First-principles data

compound & system & functional & remark & core-level C 1s binding-energy shift (relative to C bonded to 2 H and 2 C in gaseous hexyne) [eV] \\
\hline
α-cristobalite SiO$_2$ (101) with a trimethylsiloxy grafting density of 2.4 nm⁻² and a surface OH density of 2.4 nm⁻² & C atom (in a molecule with no bond to the surface; bonded to 2 H and 2 C; one of 2 alike) of intact adsorbed 3-hexyne, adsorbed at an areal density of 0.61/nm² & PBEsol ΔSCF on r2SCAN+rVV10 geometries & not checked against measurements; one of several forms of this termination; at best metastable, as a reacted form is lower & -0.70 \\